Computed values

According to r2SCAN+rVV10, C7H12AgN5S3 (P-1) has a volume of 10 Å³/atom. According to r²SCAN, PdPtCuAu (P4mm) has a gold 5d occupation number per atom of 9.7 and a band center ε_5d − EF of occupied Au states of -4.40 eV. At the r²SCAN level, SrZnAsO (P-3m1) shows a Vzz at the O nucleus of 4.16 ×10²¹ V/m², an electric field gradient asymmetry η at the oxygen nucleus of 0.00, an absolute value of the nuclear quadrupole coupling constant of oxygen of 2.57 MHz and a position of the highest-frequency peak in the oxygen NQR spectrum of 0.772 MHz. At the r²SCAN level, Sr2Ta2O7 (C2/m) shows a formation energy per atom of -3.2 eV atom⁻¹.